DFT results

compound & space group & case & method & remark & result \\
\hline
reaction TaCp(NH)(CO)* → TaCp(CO)* + NH* on N-terminated ε-TaN(10-11) & - & - & optB88-vdW//rev-vdW-DF2 & this method puts whole depositions too far uphill & reaction energy (each species adsorbed separately) -0.60 eV \\
adsorbate-free Cu(100) surface & - & ordered monolayer of the amine C18H39N (R-NH2 → RNH2*, R = octadecyl) & rev-vdW-DF2 & not checked against measurements; a small difference, which magnifies errors & reaction energy per added molecule (on going from 3.94 to 4.51 per nm², negative if favourable) -1.6 eV \\
0°-aligned BN bilayer undergoing interlayer slip from Ab-Bc to Ab-Ca stacking & - & atomic planes listed from the bottom, A/B/C for anions and a/b/c for cations & rev-vdW-DF2 & not checked against measurements; sensitive to the choice of valence shells & energy of a shear domain wall (Frenkel-Kontorova model) 0.703 eV/nm; energy of a tensile domain wall (Frenkel-Kontorova model) 1.125 eV/nm; width of a tensile domain wall (Frenkel-Kontorova model) 11.13 nm \\
Ru(0001)-(2×2)-O surface (0.25 ML, hcp sites) & - & reaction MeOH → OMe* + H* (dissociative adsorption), surface cell area 1.01 nm² & transition-state theory on rev-vdW-DF2//r2SCAN+rVV10 & r2SCAN+rVV10 missed its lab check on barriers & log10 of the rate of crossing the barrier in s⁻¹ (from the gas at 1 Torr, per free site, 300 °C) 4.4; log10 of the rate of crossing the barrier in s⁻¹ (from the gas at 1 Torr, per free site, 400 °C) 4.1; log10 of the rate constant of crossing the barrier in s⁻¹ (from the adsorbed state, 100 °C) 5.3; log10 of the rate constant of crossing the barrier in s⁻¹ (from the adsorbed state, 200 °C) 6.9; log10 of the rate constant of crossing the barrier in s⁻¹ (from the adsorbed state, 300 °C) 8.0; log10 of the rate constant of crossing the barrier in s⁻¹ (from the adsorbed state, 400 °C) 8.7 \\
a-GaZnO (Ga:Zn = 5:1) & - & pristine structure from quench run 2 & LAK ΔSCF on r2SCAN geometries & such values missed their lab check; a learned potential made the glass & change in the mean binding-energy difference O 1s less Ga 2p (relative to crystalline β-Ga2O3) -0.02 eV; change in the mean binding-energy difference O 1s less Zn 2p (relative to crystalline ZnO) 0.07 eV \\
Ru2Si & #62 & at stoichiometry & r2SCAN + transition-state theory with r2SCAN vibrations & this method missed its lab check on diffusion in compounds; a lower path may exist & Arrhenius activation energy at 300 °C of the net-transport (not tracer) diffusivity of Ru (along b) 3.00 eV; log10 of the net-transport (not tracer) diffusivity of Ru in cm²/s at 100 °C (along b) -41.3; log10 of the net-transport (not tracer) diffusivity of Ru in cm²/s at 300 °C (along b) -27.1; log10 of the net-transport (not tracer) diffusivity of Ru in cm²/s at 400 °C (along b) -23.2; prefactor of the net-transport (not tracer) diffusivity of Ru (along b) 0.2 cm²/s; activation volume of the net-transport (not tracer) diffusivity of Ru (along b) 0.88 atomic volumes \\
CH3CH(CH2)OH* → CH3CH(CH)OH* + H* on Co(0001) & - & - & rev-vdW-DF2 & - & C-H distance in the transition state (breaking bond) 1.61 Å; magnitude of the transition state's imaginary frequency (rigid slab) 863 cm-1; net Bader charge on the adsorbate in the transition state -0.46 e; zero-point correction to the forward barrier -0.15 eV \\
[Cu(C4H4O4)(H2O)5] dissolved in water & - & octahedral, doublet, ligand bound by 1 carboxyl O; ligand, in any protonation state: succinate & ωB97M-V/SMD//B3LYP-D4 with 12 explicit outer waters & - & total intrinsic atomic orbital charge on the outer waters 0.09 e \\
ordered Hf0.5Zr0.5O2 & #65 & scandium-on-hafnium substitution (Sc_{Hf}) & DFT-HSE06 & less sure for a partly filled d or f shell; a lower state may be missing; the host's gap may be too narrow; not checked against measurements & transition level above valence band (+1/-1) 0.47 eV; transition level below conduction band (+1/-1) 4.84 eV \\
D023 ZrAl3 & I4/mmm & - & r2SCAN+rVV10//rev-vdW-DF2 & - & harmonic enthalpy of formation at 298 K -0.532 eV/atom \\
monoclinic P21/c HfO2 co-doped with Y (6.25%) and Ta (6.25%) on the cation sublattice & - & zero pressure, one Hf28Y2Ta2O64 SQS & r2SCAN+rVV10 & - & mean static permittivity (at fixed strain) 17.9; lowest principal static permittivity (at fixed strain) 14.5; middle principal static permittivity (at fixed strain) 18.7; highest principal static permittivity (at fixed strain) 20.4 \\
O vacancy near the interface of a Hf0.5Zr0.5O2 and SiO2 bilayer on Si(001), Hf0.5Zr0.5O2 outermost & - & 2.3 Å into the amorphous SiO2 from interface 3, the second interface of SiO2 with Hf0.5Zr0.5O2, at a site bonded to 2 Si & DFT-r2SCAN & one site in one model; one charge is only metastable; includes a wider rearrangement of the stack; not converged with the cell's size; the same calculation in HSE06 missed its lab check & transition level above valence band of Si (+2/0) -0.40 eV \\
elementary step CHOH* + * → CH* + OH* on Rh(211) & - & - & harmonic transition-state theory on rev-vdW-DF2 & this method missed its lab check on barriers & log10 of the forward rate constant in s⁻¹ (200 °C) 2.7; log10 of the forward rate constant in s⁻¹ (300 °C) 4.4; log10 of the forward rate constant in s⁻¹ (400 °C) 5.7; log10 of the backward rate constant in s⁻¹ (300 °C, per site at unit coverages) -2.9 \\
hydrogenated amorphous silicon nitride (SiN:H) with 20% H (modelled as Si44N62H26) & - & reaction Si-H + HBr → Si-Br + H2 of one molecule with one Si-H bond, at one 1.47 Å bond picked for a low transition state, with the attacked Si bonded to 1 H and 3 N, and the leaving H to 1 Si & r2SCAN+rVV10 & this method missed its lab check on reaction energies; the glass is a bond-switching model; the molecule splits at another bond first & reaction energy (from the free gas and the empty glass, with the by-product removed to the gas, negative if favourable) -0.01 eV \\
diamond cubic Si & Fd-3m & Au on Si's site next to Te on Si's site, net spin 1 μB at charge 0 and 0 μB at charge -1 & HISS & from an extrapolated curve; such barriers missed their lab check, and real ones can be far lower & classical capture barrier from the configuration-coordinate curves (hole capture at charge -1) 1.38 eV \\
F2 on chlorinated monoclinic HfO2(-111) with 2.3 terminal and 6.9 bridging Cl per nm² & - & coverage 0.76 per nm², reacted: split into 2 × F (on Hf), 1 F-F bond opened & ωB97M-V//r2SCAN+rVV10 & not checked against measurements; other products may be lower & reactive adsorption energy from the gas (negative if exothermic) -4.88 eV \\
Si-terminated PtSi(011) slab (axes b < a < c) carrying adsorbed SiH2F & - & - & RPBE//rev-vdW-DF2 & the same calculation in rev-vdW-DF2 missed its lab check & formation energy (against HF(g), SiH4(g) and H2(g)) -1.54 eV \\
V2B3 & #63 & - & RPBE + Boltzmann transport & the same calculation in r2SCAN missed its lab check & phonon-limited resistivity at 295 K (along a) 13.5 μΩ cm; phonon-limited resistivity at 295 K (along b) 17.1 μΩ cm; phonon-limited resistivity at 295 K (along c) 10.7 μΩ cm; phonon-limited resistivity at 295 K (averaged over directions) 13.3 μΩ cm \\
gas-phase dissociative ionization e⁻ + MoCl3(NMe2) → MoCl2(NMe2)⁺ + Cl + 2 e⁻ & - & - & r2SCAN-D4//ωB97X-D3(BJ) & not checked against measurements & thermochemical threshold energy at 0 K 11.07 eV \\
aqueous-phase SiH2(OH)-Si(OH)3 & - & reactant, before attack at the bond written as a dash & B3LYP-D4/C-PCM & - & Si-Si distance (bond to the leaving group) 2.342 Å \\
SiH3CH2CHCH2 adsorbed on Co/Si-terminated CoSi(100) & - & - & optB88-vdW//rev-vdW-DF2 & the same calculation in rev-vdW-DF2 missed its lab check; some starts fell apart, so it may be short-lived & adsorption energy (negative if bound) -2.09 eV; formation energy (against CH4(g), SiH4(g) and H2(g)) 0.92 eV \\
isolated slab of 6 cation layers cut parallel to the (-201) plane of β-Ga2O3 (space group C2/m) & - & indexed on a 12.2 × 3.0 × 5.8 Å cell, 2×1 cell, with 2 × (O replaced by 2 F) on each face per 45 Å² cell & one-shot HSE06 on r2SCAN+rVV10 orbitals and geometries & this method missed its lab check; the k-mesh can miss a band edge & ionisation energy (from the bulk band edge, mean of both faces) 9.36 eV \\
amorphous In-Ga-Zn oxide (In:Ga:Zn = 4:2:3) & - & O atom (bonded to 3 In and 1 Zn; 3.55 Å from the defect) at interstitial H (charge -1; as a hydroxyl; nearest metals In at 2.4 Å, In at 2.5 Å, Ga at 2.9 Å, Ga at 2.9 Å and In at 3.1 Å) & HSE06 on r2SCAN geometries & such values missed their lab check; a learned potential made the glass; it may ionize in a larger cell; metals trap two of the electrons, and in HSE06 such forms are almost never as stable as charge +1; includes a lasting rearrangement of the glass & quadrupole coupling C_Q of ¹⁷O -2.65 MHz \\
wurtzite-phase GaN (0001) layer between two grounded N-terminated HfN (111) contacts & - & 8 cation layers thick, rock-salt HfN strained to match the film, abrupt interfaces, single domain & RPBE on r2SCAN+rVV10 geometries & the same calculation in HSE06 missed its lab check; an electrode reconstructed; sensitive to the k-mesh; a band edge is near the Fermi level in r2SCAN+rVV10, so carriers may spill into the film; in GaN, electron barriers came out too high and hole barriers too low & electron barrier (interface that the polarization points away from) 0.01 eV; electron barrier (interface that the polarization points toward) 0.35 eV; hole barrier (interface that the polarization points away from) 1.99 eV; hole barrier (interface that the polarization points toward) 1.65 eV \\
a-InGaO (In:Ga = 3:1) & - & Ga atom (bonded to 4 O; 3.24 Å from the defect) at an O vacancy holding one H (charge +1; as H on metal; the missing O was bonded to 1 In and 2 Ga; nearest metals Ga at 1.8 Å, Ga at 2.2 Å, In at 2.3 Å, In at 3.2 Å and Ga at 3.2 Å) & DFT-r2SCAN & not checked against measurements; a learned potential made the glass; without the cell's charged background, about 0.2 eV higher per unit of positive charge; with the core hole its sign may differ & initial-state Ga 1s binding-energy shift (relative to its element's mean in the defect-free film) -0.18 eV; initial-state Ga 1s binding-energy shift (relative to the same atom without the defect) 0.03 eV \\
amorphous InGaZnO4 (cooled at 3 K/ps) & - & Zn atom (bonded to 4 O; 2.54 Å from the defect) at interstitial H (charge -1; as a hydroxyl; nearest metals Ga at 2.4 Å, Ga at 2.5 Å, Zn at 2.5 Å, Ga at 2.6 Å and In at 2.7 Å) & DFT-r2SCAN & such values missed their lab check; a learned potential made the glass; metals trap two of the electrons, and in HSE06 such forms are almost never as stable as charge +1; includes a lasting rearrangement of the glass & quadrupole coupling C_Q of ⁶⁷Zn 14.9 MHz; field-gradient asymmetry η 0.58 \\
W5Si3 & I4/mcm & W vacancy & r2SCAN + transition-state theory with r2SCAN vibrations & this method missed its lab check on diffusion in compounds & log10 of the defect's own diffusion coefficient in cm²/s at 300 °C (in the basal plane) -39.2 \\
(Ga, V)-codoped t-ZrO2 (P42/nmc) with dopants on 6.25% and 6.25% of cation sites, respectively & - & zero pressure, one Zr28Ga2V2O64 SQS & r2SCAN+rVV10 & not checked against measurements; the tetragonal cell is distorted, and is tetragonal only on average & Hill bulk modulus 195 GPa; Hill shear modulus 60 GPa \\
neutral Br atom interacting with a neutral W atom in vacuum & - & for the lowest state found, signed by the polarity of the tungsten end & scalar-relativistic r2SCAN & - & dipole moment (1.4 Å apart) -0.38 D; dipole moment (1.5 Å apart) -0.24 D; dipole moment (1.6 Å apart) -0.05 D; dipole moment (1.8 Å apart) 0.56 D; dipole moment (2 Å apart) 1.19 D; dipole moment (2.2 Å apart) 1.99 D \\
ZnMe2 adsorbed on bare Mo(110) & - & 0.89 intact molecules per nm² & r2SCAN+rVV10 & at best metastable, as a reacted form is lower in r2SCAN+rVV10 & shortest bond from adsorbate Zn to surface Mo 2.59 Å; shortest bond from adsorbate C to surface Mo 2.69 Å; largest change in Zn-C bond length on adsorption 0.071 Å; largest change in C-H bond length on adsorption 0.011 Å \\
a-InGaO (In:Ga = 1:1) & - & In atom (neighbours O at 2.05, 2.15, 2.17, 2.21 and 2.21 Å; nearest metal Ga at 2.96 Å; 4.2 Å from the defect) at an O vacancy (charge +1; the missing O was bonded to 2 In and 1 Ga; nearest metals In at 2.0 Å, In at 3.0 Å, Ga at 3.1 Å, Ga at 3.2 Å and Ga at 3.3 Å) & LAK on r2SCAN geometries & a learned potential made the glass; this form is never the stable one in HSE06 & net s spin on the atom (in its PAW sphere) 0.002 electrons; net p spin on the atom (in its PAW sphere) 0.001 electrons; net d spin on the atom (in its PAW sphere) 0.000 electrons \\
gas-phase reaction AlMe2(NH2) → AlMe(NH2) + Me & - & - & PBE0-D3(BJ) & - & Al-C distance to the leaving ligand in the reactant 1.953 Å; total Wiberg-Mayer bond order to the leaving ligand 0.82; relaxed force constant of the bond that breaks 231 N/m; Bader charge on the leaving ligand in the reactant -0.76 e; electronic dissociation energy to unrelaxed fragments 389 kJ/mol \\